Calculated properties

sphalerite (ZnS), ε_biax = +2% in the (001) plane, all other strains zero by GGA-PBEsol -> E_strain 7.766 meV atom⁻¹, direction-averaged in-plane stress σip (positive for tension) 3.133 GPa
wurtzite AlN (P63mc), +0.8% biaxial strain in the (10-10) plane by GGA-PBEsol -> E_strain 1.585 meV atom⁻¹, direction-averaged in-plane stress σip (positive for tension) 3.134 GPa
Zn₄S₂SeTe (Pmm2), -3% equibiaxial strain in (010) by TPSS -> E_strain 20.66 meV atom⁻¹, direction-averaged in-plane stress σip (positive for tension) -3.506 GPa
CdAs₂O₆ (P3̄1m), -1.5% equibiaxial strain in (0001) by LDA -> E_strain 6.503 meV atom⁻¹, direction-averaged in-plane stress σip (positive for tension) -6.362 GPa